Computed values

| formula | space group | case | method | remark | result |
|---|---|---|---|---|---|
| Ru(0001) with 1 ML of H in fcc sites | - | O atom (bonded to 2 O, and to Ru of the surface) of intact adsorbed O3, θ = 0.99 nm⁻² | r2SCAN+rVV10 | at best metastable, as a reacted form is lower; a bond of the surface opens | d(O–O) 1.42 angstrom; adsorbate–surface O–Ru bond length 2.33 angstrom; height h above the top non-H atom of the adsorbate-free slab 2.1 angstrom |
| beta-N₄Si₃ | No. 176 | rhenium on the silicon site (Re_Si), charge -1, atom: N with 2 Si at 1.66 to 1.67 Å and 1 Re at 1.99 Å, 2.0 Å from the defect | HSE06 ΔSCF on r2SCAN geometries | such values missed their lab check | N 1s binding energy shift with respect to the corresponding site in the pristine bulk -1.61 eV; N 1s BE shift referenced to the mean over N sites in the pristine host -1.51 eV |
| anatase TiO2 with 1 Zr for Ti in 8 formula units | - | (101) film at 0% biaxial strain, space group P-42m | r2SCAN+rVV10 | not checked against measurements | calculated energy gap 2.54 eV |
| Mg atom dissolved interstitially in amorphous Si₃N₄ | - | q = 0, ensemble mean over amorphous models, lowest-energy site in each | r2SCAN+rVV10 on r2SCAN geometries | not checked against measurements; a learned potential made the glass; the guest binds to a flaw of the glass in some cells | solution energy referenced to bulk Mg -1.28 eV; solution energy relative to a free magnesium atom -3.09 eV |
| the gas-phase dissociative electron attachment e⁻ + CHBrI2 → CBrI2 + H⁻ | - | - | ωB97M-V//ωB97X-D3(BJ) | not checked against measurements | thermochemical onset at 0 K 3.16 eV |
| dried amorphous SiO2, with strained, exposed Si and 1.4 free OH per nm² | - | surface O atom (bonded to H and Si; donating an H bond to O; 0.8 Å below the adsorbate-free surface's top heavy atom) beside reacted tBuCOOH (split into C5H9O2 (on Si) and H (on O)), coverage 0.69 per nm² | r2SCAN+rVV10 | one small patch, and a learned potential made the glass; the surface is metastable, as it has a lower form; other products may be lower | bonded O–H distance 0.97 angstrom; bonded O–Si distance 1.61 angstrom; H-to-acceptor separation in the H bond donated to oxygen 2.01 angstrom |
| the gas-phase protolysis ZrCl4 + N2H4 → Zr(NH2NH)Cl3 + HCl | - | - | ωB97X-D3(BJ) | - | Zr–N internuclear separation for the new bond in the first-listed product 1.99 angstrom; first-product Mayer bond order for the newly created Zr–N bond 1.32; first product's Hirshfeld charge on zirconium 0.61 e; length of the newly formed H–Cl bond in the second product 1.28 angstrom; Mayer's bond order for the new hydrogen-chlorine bond in the second-listed product 0.99 |
| the gas-phase dissociative electron attachment e⁻ + BOI → BO + I⁻ | - | - | r2SCAN-D4//ωB97X-D3(BJ) | not checked against measurements | thermochemical onset at 0 K 0.53 eV |
| clean Ge(100)-p(2×2) with buckled dimers | - | surface Ge atom (bonded to 2 Ge, and to 2 O of the adsorbate; 0.7 Å below the adsorbate-free surface's top heavy atom; one of 2 alike) beside reacted O2 (split into 2 × O (on Ge)), θ = 0.78 nm⁻² | PBEsol ΔSCF on r2SCAN+rVV10 geometries | a 3p hole stands in for the 3d one; other products may be lower | Ge 3d5/2 core-electron binding energy (CEBE) from the adsorbate-free substrate's vacuum level on a scale anchored to one measured line 34.55 eV; germanium 3d5/2 core-electron binding energy shift (ΔCEBE) from the same level in the substrate 0.73 eV |
| bare NiAl(110) | - | surface Al atom (bonded to 6 Ni and 2 Al, and to N of the adsorbate; 0.2 Å above the adsorbate-free surface's top heavy atom) beside intact adsorbed HNMe2, coverage 1.08 per nm² | r2SCAN+rVV10 | - | shortest Al–Ni bond length 2.50 angstrom; longest Al-Ni bond distance 2.73 angstrom; min. Al-Al bond distance 2.87 angstrom; longest Al–Al bond length 2.90 angstrom; r(Al_surf–N_ads) 2.11 angstrom |
| cubic diamond (C) | - | carbon–hydrogen complex (Cᵢ–Hᵢ), charge 0, spin 1/2, about Cs symmetry, nucleus: H with 1 C at 1.01 Å, part of the defect, 1.8 Å from the atom with the most spin | DD-PBE0 on HSE06 geometries | - | A_iso(¹H) 3.83 MHz; T(¹H) (A∥ = A_iso + 2T) 6.02 MHz; integrated spin magnetization in the atom's Voronoi volume 0.002 electrons |
| a-InGaZnO₄ model prepared by cooling at 3 K/ps | - | O atom (bonded to 1 Ga and 2 Zn; 3.39 Å from the defect) at an O vacancy holding two H (charge 0; as two H on metals; the missing O was bonded to 3 Ga; nearest metals Ga at 1.6 Å, Ga at 2.1 Å, Ga at 2.8 Å, Ga at 2.9 Å and Zn at 3.3 Å) | r²SCAN | not checked against measurements; a learned potential made the glass; includes a lasting rearrangement of the glass; with the core hole its sign may differ | initial-state O 1s core-level binding energy shift relative to the O average in the defect-free film -0.70 eV; initial-state oxygen 1s core-electron binding energy minus that of the same atom without the defect -0.41 eV |
| hydrogenated amorphous silicon carbonitride (SiCN:H) with 39% H (modelled as Si36N22C28H54) | - | reaction Si-N + H2S → Si-SH + H-N of one molecule with one Si-N bond, lowest found in a search over such bonds | r2SCAN on r2SCAN+rVV10 geometries | the same calculation in r2SCAN+rVV10 missed its lab check on reaction energies; the glass is a bond-switching model | product-state energy with the free molecule plus empty glass as the zero of energy (negative = more stable) -0.96 eV |
| amorphous Ga-Zn oxide (Ga:Zn = 1:5) | - | Zn atom (with a share of the trapped electrons; neighbours O at 1.95 and 2.11 Å; H at 2.01 Å; nearest metal Ga at 2.39 Å; 1.44 Å from the defect) at an O vacancy holding one H (charge -1; as H on metal; the missing O was bonded to 1 Ga and 3 Zn; nearest metals Zn at 1.4 Å, Zn at 1.9 Å, Zn at 2.0 Å, Ga at 2.3 Å and Zn at 3.3 Å) | HSE06 on r2SCAN geometries | such values missed their lab check; a learned potential made the glass; it may ionize in a larger cell; metals trap two of the electrons, and in HSE06 such forms are almost never as stable as charge +1 | nuclear quadrupole coupling constant C_Q of ⁶⁷Zn -39.7 MHz; quadrupolar asymmetry parameter ηQ 0.25 |
| substitutional Cl at the Ir site of the Σ5 (310)[001] symmetric tilt grain boundary in CsCl-type IrAl | - | substitutional at an Ir site 1.2 Å from the GB plane, one solute per 0.85 nm² | r²SCAN | not checked against measurements; the solute relaxes over 1 Å off that site | solute binding energy relative to a substitutional site in bulk IrAl, negative if bound -2.20 eV |
| LaPd2As2 | I4/mmm | r2SCAN structure | PBEsol + Boltzmann transport with a constant mean free path | the same calculation in r2SCAN missed its lab check | apparent carrier density 1/(e·abs(⟨RH⟩)) at 295 K 1.79 ×10²² cm⁻³; μH(295 K) per nm of mean free path 1.93 cm² V⁻¹ s⁻¹ |